Simulation summary

ScZn2 (P6_3/mmc, hexagonal), Zn-site Cd (6-fold site), 1-in-24 replacement / r²SCAN+SOC (remark: doubtful: it includes the strain energy of another functional's geometry) / energy of substitution 0.43 eV
Ir3Zn7 (P-1, triclinic), Zn-site Hg (site 4 of 4), 1-in-21 replacement / r2SCAN / energy of substitution 1.05 eV
RbAg2PS2Se2 (C2, monoclinic), Ag-site Hg, 1-in-8 replacement / PBEsol (remark: doubtful) / energy of substitution 0.59 eV
Ruddlesden-Popper Ba2SnO4 (I4/mmm), Na substituting for Ba, 1 in 10 / r2SCAN / energy of substitution 4.95 eV
Cu7Al (Fm-3m, cubic), Al-site Zn, 1-in-4 replacement / r²SCAN+SOC / energy of substitution 0.50 eV
Hf3Rh2In3 (P31m, trigonal), In-site Sn, 1-in-18 replacement / r2SCAN / energy of substitution -0.07 eV
Ca2Bi2O7 (Imma, orthorhombic), Bi-site Ge (site 2 of 2), 1-in-8 replacement / PBEsol / energy of substitution -1.43 eV
MgCd4Hg3S8 (P3m1, trigonal), Hg-site Al (site 3 of 3), 1-in-9 replacement / r2SCAN / energy of substitution -1.76 eV
Ti2RhCuAl8 (P4/mmm), Hg substituting for Al (next to 5 Al, 2 Rh and 2 Ti), 1 in 16 / optB86b-vdW (remark: doubtful: it includes the strain energy of another functional's geometry) / energy of substitution 0.57 eV
rock salt indium phosphide, In-site Si, 1-in-16 replacement / r²SCAN+D4 / energy of substitution 0.50 eV
dihafnium silicide (I4/mcm, tetragonal), Hf-site Sc, 1-in-16 replacement / PET-OMAD-S (machine-learned potential) / energy of substitution 0.24 eV
Sn2GeSi3N8 (Cm, monoclinic), N-site C (site 1 of 6), 1-in-16 replacement / PBEsol / energy of substitution 3.36 eV